Computed values

r2SCAN+rVV10 gives Ru(EtCp)2 adsorbed on bare Mo(110) (coverage 0.89 per nm², intact) (remark: partly dissociated, with a bond stretched by over 18%) a largest Δd(Ru-C) on adsorption of 2.415 angstrom, a largest change in carbon-carbon bond length on adsorption of 0.122 angstrom and a largest Δd(C-H) on adsorption of 0.033 angstrom.